Si0.125Ge0.875/Si0.4375Ge0.5625 on Si(001) by HSE06 with spin–orbit coupling → conduction band offset (second layer relative to the first layer) -0.132 eV, valence band offset (first layer relative to the second layer) 0.331 eV, calculated bandgap of the first layer 0.534 eV, calculated bandgap of the second layer 0.733 eV